Within PBEsol, orthorhombic SrIrIn4 (space group No. 51) (structure optimized with r2SCAN, axes chosen so that a > c > b) is found to have a resistivity–mean free path product for transport along a, constant-λ approximation of 32.5 ×10⁻¹⁶ Ω m², a ρλ along the b axis at constant λ of 21.5 ×10⁻¹⁶ Ω m², a ρλ along the c axis at constant λ of 38.3 ×10⁻¹⁶ Ω m² and a resistivity-mean free path product ρλ in the constant-λ approximation (from the orientationally averaged conductivity) of 29.0 ×10⁻¹⁶ Ω m².
Within rev-vdW-DF2, HBr adsorbed on TiN(111), with a full layer of O in the places of the next N, and H on one O in three (coverage 1.08 per nm², intact) (remark: not checked against measurements; an idealized termination; at best metastable, as a reacted form is lower in r2SCAN+rVV10) is found to have an adsorption energy (negative if bound) of -0.26 eV.
Within transition-state theory on r²SCAN+rVV10, HfCl4 adsorbed on a full inhibitor layer of butanal (bound by butanal + H* → C4H9O*; 3.0 per nm²) on hydroxylated monoclinic ZrO2(-111) facet bearing 4.5 bridging OH groups per square nanometer (1.33 nm² supercell, gas pressure 10 Pa) (remark: not checked against measurements; with estimated vibrations) is found to have a log10 of the equilibrium site occupancy (fraction of sites) by the intact molecule at 250 °C, neglecting reactions of 0.0.
wurtzite Zn0.67Mg0.33O doped with 4.17% Ca on the cation sites (0 GPa, Zn30Mg16Ca2O48 quasirandom supercell, single configuration) was studied in r²SCAN (remark: not checked against measurements), where its static relative permittivity ε_r normal to c at constant strain equals 7.31 and its low-frequency dielectric constant for E ∥ c, clamped cell equals 8.45.
A C atom (bonded to 3 H and Si; one of 6 alike) of gaseous hexamethyldisilazane (SiMe3(NHSiMe3)) (single molecule in vacuum) was studied in HSE06 ΔSCF on r²SCAN+rVV10 geometries, where its C 1s binding energy (referenced to the vacuum level, calibrated to one measured line) equals 289.62 eV and its C 1s core-level shift with respect to C bound to 4 H atoms in gaseous CH4 equals -1.22 eV.
Within B2GP-PLYP-D3(BJ)//ωB97X-D3(BJ), the gas-phase dissociative ionization e⁻ + InH2Br → InH2 + Br⁺ + 2 e⁻ (remark: not checked against measurements) is found to have a thermodynamic threshold (T = 0 K) of 15.36 eV.
SnCl4 adsorbate on non-crystalline SiO2 with an areal density of 4.1 OH groups per nm² (molecular adsorbate, areal density 0.69 nm⁻²) was studied in r²SCAN+rVV10 (remark: one small patch, and a learned potential made the glass; the surface is metastable, as it has a lower form), where its shortest hydrogen bond donated by surface O-H groups, H···Cl distance equals 2.41 Å and its largest change in Sn–Cl bond distance upon adsorption equals 0.059 Å.
the ML WS2/ML Al2Se3 vdW heterostructure (Al2Se3 in the polar α-In2Se3 phase) (2×2 WS2 on the tetrahedral side of a √3×√3 polar layer strained to match, 30° twist, P toward WS2) was studied in rev-vdW-DF2 (remark: not checked against measurements), where its E_b equals 16.31 meV Å⁻², its interlayer distance between facing atomic planes equals 3.420 Å and its electrostatic potential jump across the slab, top minus bottom vacuum equals 1.698 V.
The reaction HBr(g) → HBr(surface, split or whole) on initially bare Si(100), with buckled dimers (p(2×2)), after adsorbing 1.7 HBr per nm² (1.18 nm² cell) was studied in RPBE//r²SCAN+rVV10 (remark: r2SCAN+rVV10 missed its lab check on metals), where its mean ΔE_rxn from zero up to this coverage equals -2.40 eV and its mean differential reaction energy over the coverage step from 0.8 per nm² to this coverage equals -2.43 eV.
Ru(0001) + 5.3 N/nm² (adsorbed on the bare surface) (in-plane supercell area: 0.76 nm2) was studied in r²SCAN+rVV10, where its mean Bader charge (added N bonded to 3 Ru, in an hcp hollow) equals -0.88 e and its mean N-Ru bond length (added N bonded to 3 Ru, in an hcp hollow) equals 1.904 Å.
Within PBE0-D3(BJ), the gas-phase reaction BMe2(NHtBu) → BMe2 + NHtBu (remark: not checked against measurements) is found to have a bond dissociation enthalpy, ΔH_298 of 520.2 kJ/mol and a reaction entropy change at 298 K, 1 bar of 201 J/(mol K).
The reaction [C6H13S]* + Hf(NMe2)4 → NMe2* + [C6H13S]Hf(NMe2)3 (Hf(NMe2)4 = tetrakis(dimethylamido)hafnium) at a full inhibitor layer of hexanethiol (bound by HexSH → C6H13S* + ½ H2; 6.1 per nm²), less one molecule per cell, on clean copper (111) surface (1.48 nm² supercell, gas pressure 10 Pa) was studied in transition-state theory on r²SCAN+rVV10 (remark: not checked against measurements; from a constrained structure, not a true saddle; the final products' energy is unknown; with estimated vibrations), where its log₁₀ of the net reaction rate per surface site (s⁻¹) at 150 °C, side reactions ignored equals -64.0, its log₁₀ of the net reaction rate per surface site (s⁻¹) at 250 °C, side reactions ignored equals -52.8 and its log₁₀ of the net reaction rate per surface site (s⁻¹) at 350 °C, side reactions ignored equals -45.2.
Within HSE06 on r²SCAN geometries, a Ga atom (bonded to 5 O at 1.89 to 2.01 Å) in amorphous Ga2O3 (defect-free, quenched sample 1) (remark: such values missed their lab check; a learned potential made the glass) is found to have a C_Q(⁷¹Ga) of 12.1 MHz.
Within PBEsol on rescaled r²SCAN geometries, a free-standing (110) nanofilm (thickness 1.82 nm) of tetragonal tungsten silicide (space group No. 139) (8 atomic layers thick, [1-1-1] transport direction, T = 300 K) (remark: not checked against measurements) is found to have a Sharvin conductance per unit width of 9.08 G₀/nm, a Sharvin conductance per unit area of 0.387 ×10¹⁵ S/m², a ratio of ballistic conductance per cross-sectional area to that of the bulk of 2.31 and a σ/σ_bulk in the constant relaxation time approximation with τ = τ_bulk of 1.08.
Within transition-state theory on RPBE with PBEsol's prefactor, a single Rh adatom on Rh(111) with Mg in a quarter of its top layer (remark: not checked against measurements; the added element's arrangement is assumed) is found to have a single-path hopping rate in the most favorable direction at 25 °C of 0.23 s⁻¹, a single-path hopping rate in the most favorable direction at 100 °C of 95 s⁻¹, a single-path hopping rate in the most favorable direction at 250 °C of 91000 s⁻¹ and a single-path hopping rate in the most favorable direction at 400 °C of 4.1e+06 s⁻¹.
Within PBEsol, polar o-Hf0.5Zr0.5O2 with 3.12% of the cations replaced by Ba and 1.56% of the O sites left vacant as compensation ((111) film, -1% biaxial strain, one Zr16Hf15BaO63 SQS) (remark: not checked against measurements) is found to have a lattice parameter a of 5.238 Å, a lattice constant b of 5.021 Å and a unit-cell parameter c of 5.063 Å.
adsorbed CH3NCH2 on Al/Co-terminated CoAl(110) was studied in optB88-vdW//rev-vdW-DF2 (remark: the same calculation in rev-vdW-DF2 missed its lab check), where its adsorption energy E_ads (negative = bound) equals -1.88 eV and its E_form (ref. CH4(g), NH3(g), H2(g)) equals 1.16 eV.
Within r²SCAN+rVV10, tricarbonyl(cycloheptatriene)molybdenum adsorbed on a full inhibitor layer of pyridine (bound by pyridine → C5H4N* + ½ H2; 4.6 per nm²), less one molecule per cell, on clean molybdenum (110) surface (1.54 nm² periodic slab model) (remark: not checked against measurements) is found to have an adsorption energy for molecular (undissociated) adsorption, negative if favourable of -0.84 eV.
A Zn atom (bonded to 4 O; 2.94 Å from the defect) at an O vacancy holding one H (charge -1; as H on metal; the missing O was bonded to 3 In and 1 Zn; nearest metals Zn at 1.8 Å, In at 1.8 Å, In at 2.2 Å, Zn at 2.9 Å and In at 3.2 Å) in amorphous In-Zn oxide (In:Zn = 2:1) was studied in HSE06 on r²SCAN geometries (remark: such values missed their lab check; a learned potential made the glass; it may ionize in a larger cell; metals trap two of the electrons, and in HSE06 such forms are almost never as stable as charge +1), where its QCC C_Q for Zn-67 equals 22.0 MHz.
Within DD-PBE0 on HSE06 geometries, Cr on Ga's site in InGaZnO4 (space group P2/m) (Ga and Zn ordered in rows, charge +2, spin 1/2, about Cs symmetry, nucleus: O with 1 Cr at 1.63 Å and 2 Zn at 2.16 Å, 1.63 Å from the atom with the most spin) is found to have a ¹⁷O isotropic hyperfine coupling constant of 7.63 MHz, an anisotropic part b of the ¹⁷O hyperfine interaction (A∥ = a_iso + 2b) of 6.83 MHz, a ¹⁷O C_Q of -1.94 MHz and a spin density integrated over the atom's Voronoi cell of -0.099 electrons.
an O dangling bond (backed by one Hf) with F in place of the O near the interface of amorphous HfO2 on monolayer WSe2 (1.3 Å into the a-HfO2 from interface 1) was studied in r²SCAN+rVV10 (remark: one site in one model; shallow levels aren't counted), where its stable charge state q for all Fermi levels in the gap of the WSe2 monolayer equals 0.00 e.
Within r²SCAN+rVV10 on rescaled rev-vdW-DF2 geometries, a substitutional As impurity at a lattice site 3.8 Å beneath the (100) surface of Ir (remark: the same calculation in rev-vdW-DF2 missed its lab check on pure metals; the real surface reconstructs, unlike this one) is found to have an E_subst for As replacing Ir, with μ(As) = E(AsH3, gas) − (3/2)E(H2, gas) and μ(Ir) = E(solid Ir) per atom of 0.99 eV.
the gas-phase dissociative electron attachment e⁻ + SnMe2(OMe) → SnMe2⁻ + OCH3 was studied in ωB97M-V//ωB97X-D3(BJ) (remark: not checked against measurements), where its thermodynamic threshold (T = 0 K) equals 1.49 eV.
an unsupported (111) nanosheet comprising 3 cationic layers of c-HfO2 (Fm-3m) (adsorbates: none, symmetry: constrained) was studied in r²SCAN+rVV10 (remark: not checked against measurements; keeps its phase only while its symmetry is held), where its mean metal–ligand bond distance ⟨d⟩ in metal layer 1 numbered from the surface and averaged over the two faces equals 2.183 Å and its mean metal–ligand bond distance ⟨d⟩ in metal layer 2 numbered from the surface and averaged over the two faces equals 2.174 Å.